[optB86b-vdW] Co2Al3RuCu2 (I4mm) (remark: doubtful: it includes the strain energy of another functional's geometry): formation enthalpy = -0.22 eV per atom
[mBEEF] Ba3SiSe5 (I4/mcm): formation enthalpy = -1.75 eV per atom
[rVV10] WRe2S5Te (Cm): formation enthalpy = -0.42 eV per atom
[hybrid DFT (HSE06)] Hf3RuIn2 (P4/mmm) (remark: doubtful: it includes the strain energy of another functional's geometry): formation enthalpy = -0.41 eV per atom
[rVV10] Bi4As2Se3 (P-3m1): formation enthalpy = -0.19 eV per atom
[DFT (LDA)] Cs2CdZnP2 (P-6m2): formation enthalpy = -0.38 eV per atom
[hybrid DFT (HSE06)] Mn2FeHf3Sb6 (P-31m): formation enthalpy = -0.42 eV per atom
[PET-OMAD-S (machine-learned potential)] Zn2Sn2SbP3 (C2): formation enthalpy = -0.12 eV per atom